Computed values

Sn4C3Ge (P-43m, no. 215) by LDA → bulk elastic modulus 108 GPa